First-principles data

| compound | system | method | remark | isotropic ⁶⁹Ga hyperfine coupling [MHz] | principal ⁶⁹Ga hyperfine value (smallest in size) [MHz] | principal ⁶⁹Ga hyperfine value (middle in size) [MHz] | principal ⁶⁹Ga hyperfine value (largest in size) [MHz] |
|---|---|---|---|---|---|---|---|
| a-InGaZnO4 at a low density of 4.75 g/cm³ | Ga atom (neighbours O at 1.84, 1.86, 1.91 and 1.94 Å; nearest metal Ga at 2.81 Å; 4.01 Å from the defect) at an O vacancy holding two H (charge +1; as H2; the missing O was bonded to 1 Ga and 2 Zn; nearest metals Ga at 1.8 Å, Zn at 2.6 Å, Zn at 2.8 Å, In at 3.1 Å and Ga at 3.7 Å) | HSE06 on r2SCAN geometries | not checked against measurements; a learned potential made the glass; the structure isn't a minimum in HSE06; this method's Ga and In couplings were 30 to 70% too small in two measured radicals; the isotropic part lacks core polarization; this form is never the stable one in HSE06 | 33.4 | 32.1 | 33.2 | 35.1 |